DFT results

Rb2Pb2Te3 (rubidium lead telluride) in #199 by r2SCAN+rVV10 => crystallographic density D_x 5.97 g/cm3, energy above the lowest-energy combination of other phases 26 meV/atom, cohesive energy (E_coh) 2.98 eV per atom
Pd4Cu5Ge in P4/m by r2SCAN => crystallographic density D_x 10.30 g/cm3, energy above the lowest-energy combination of other phases 37 meV/atom, cohesive energy (E_coh) 4.17 eV per atom, density of states at the Fermi level 0.28 per eV per atom
cubic perovskite RbPaO3 by r2SCAN+rVV10 => crystallographic density D_x 7.26 g/cm3, energy above the lowest-energy combination of other phases -160 meV/atom, cohesive energy (E_coh) 6.64 eV per atom
Ba3Cu11 intermetallic in #71 by r2SCAN+rVV10 => crystallographic density D_x 6.96 g/cm3, energy above the lowest-energy combination of other phases 41 meV/atom, cohesive energy (E_coh) 3.69 eV per atom, density of states at the Fermi level 0.40 per eV per atom